compound  symmetry  case  method  remark  result
the gas-phase reaction ZnH(vinyl) → ZnH2 + C2H2  -  -  r²SCAN-D4//PBE0-D3(BJ)  not checked against measurements  one-step activation enthalpy at 298 K 210.8 kJ/mol
dissociation of adsorbed CHCH2CH2C into adsorbed CCH2CH2C and H on Ir(111)  -  -  optB88-vdW//rev-vdW-DF2  not checked against measurements  ΔEr (each adsorbed species calculated separately) -0.57 eV
c-boron phosphide  -  C substituting for P, chemical potentials referenced to the elemental phases  r²SCAN with HSE06 band edges  not checked against measurements  formation energy with the Fermi level at midgap 2.18 eV; favoured charge state with the Fermi energy at the middle of the band gap -1 e
cyclo-C(CH2CH3)CH2CH2CH2CH adsorption structure on CoAl(110) with Al/Co surface termination  -  -  detailed balance with unit sticking on r²SCAN+rVV10//rev-vdW-DF2  the same calculation in rev-vdW-DF2 missed its lab check on binding energies; the slab's lower magnetic state isn't used  log10 of the thermal desorption rate constant k_des in s⁻¹ at 200 °C 4.2; log10 of the thermal desorption rate constant k_des in s⁻¹ at 300 °C 6.6; log10 of the thermal desorption rate constant k_des in s⁻¹ at 400 °C 8.3
Ti  P63/mmc  in tension along [10-10], other stresses relaxed  r²SCAN  in r2SCAN the structure is unstable, or nearly so, even before it's strained; run without spin, though a magnetic state lies lower at the highest stress  volume change at 1% tensile strain 0.4 %; volume change at 2.5% tensile strain 0.9 %; volume change at 5% tensile strain 1.7 %; volume change at 7.5% tensile strain 2.5 %; volume change at 10% tensile strain 3.1 %; volume change at 12.5% tensile strain 3.4 %
reaction cyclo[C(CH3)(Si)CHCHCHCH]* → (MeCp)* + Si* on Si-terminated PtSi(011) (axes b < a < c)  -  -  RPBE//rev-vdW-DF2  not checked against measurements  ΔEr (each adsorbed species calculated separately) 0.01 eV
gas-phase dissociative ionization e⁻ + InBr3(thf) → InBr2(thf)⁺ + Br + 2 e⁻  -  thf: tetrahydrofuran  PBE0-D3(BJ)//ωB97X-D3(BJ)  not checked against measurements  thermochemical onset at 0 K 9.99 eV
otherwise H-terminated Si(110)  -  band of the Si-H stretch of SiH2 bonded to C and Si (2 modes per cell) at the reacting site after the step SiH3CH3(g) → SiH2CH3* + H* (at two bonded surface atoms (bare Si and bare Si)), slab model with a cell area of 1.3 nm²  GGA-PBEsol  the product may have lower forms  harmonic vibrational frequency (intensity-weighted average) 2131 cm⁻¹
bare Pd(111)  -  O atom (in ClMoO2; bonded to Mo, and to Pd of the surface) of the adsorbed product of the step MoO2Cl2 → MoO2Cl* + Cl*, coverage 0.95 per nm²  RPBE ΔSCF on r²SCAN+rVV10 geometries  not checked against measurements; the product may have lower forms  O 1s binding energy shift relative to O bonded to Mo in gas-phase MoO2Cl2 (work function of the adsorbate-free surface added) -3.43 eV
amorphous 1:3:2 indium-gallium-zinc oxide  -  O atom (of a hydroxyl; neighbours Ga at 1.89 Å (which has 5 O), Ga at 1.94 Å (5 O); H at 0.987 Å; 0.99 Å from the defect) at an O vacancy holding two H (charge +2; as one H on metal and a hydroxyl; the missing O was bonded to 1 Ga and 3 Zn; nearest metals Ga at 1.7 Å, Zn at 2.1 Å, Zn at 2.2 Å, Zn at 2.7 Å and Ga at 3.0 Å)  r²SCAN  such values missed their lab check; a learned potential made the glass; includes a lasting rearrangement of the glass  ¹⁷O quadrupolar coupling constant C_Q 7.78 MHz; EFG asymmetry parameter η 0.47
In3/Cu(111)  -  minimum-energy configuration found, non-reacted with the surface  r²SCAN+rVV10  this method missed its lab check  −E_form per atom of the adsorbed cluster, relative to isolated adatoms (positive = stable) 0.03 eV; detachment energy of one atom to an isolated adatom 0.10 eV; energy released per atom on forming the adsorbed cluster from free gas-phase atoms (positive if exothermic) 2.96 eV
Co(CH2CHCH2)(CO)2* dissociation into Co(CH2CHCH2)(CO)* and CO* on the Co/Si-terminated CoSi(100) surface  -  -  RPBE//rev-vdW-DF2  this method puts whole depositions too far uphill  ΔEr (each adsorbed species calculated separately) -0.75 eV